First-principles data

Formula; Case; Functional; Shortest Si-O distance (center to ligand) [Å]; Longest Si-O distance (center to ligand) [Å]; Smallest O-Si-O angle [degrees]; Largest O-Si-O angle [degrees]
gaseous Si(OMe)3(acac); name: (acetylacetonato)trimethoxysilane; ωB97X-D3(BJ); 1.641; 1.972; 81; 177